First-principles data

Compound; Case; Method; Remark; Atomic s spin population ρ_s in the PAW sphere [electrons]; p-electron spin moment of the atom within its PAW sphere [electrons]; l = 2 spin population in the atom's PAW augmentation sphere [electrons]
low-density amorphous InGaZnO4 (5.53 g/cm³); "In atom (neighbours O at 2.05, 2.09, 2.16 and 2.21 Å; nearest metal Ga at 3.13 Å; 2.09 Å from the defect) at an O vacancy (charge +1; the missing O was bonded to 1 In, 1 Ga and 1 Zn; nearest metals Ga at 1.9 Å, In at 2.1 Å, Zn at 2.7 Å, Zn at 2.8 Å and Zn at 3.4 Å)"; LAK on r²SCAN geometries; "a learned potential made the glass; it may ionize in a larger cell; this form is never the stable one in HSE06"; 0.029; 0.021; 0.008